Compound, Symmetry, Theory, Formation energy from the elements [eV/atom]
Ca2ZrTiGe2O10, P-1, r2SCAN, -2.92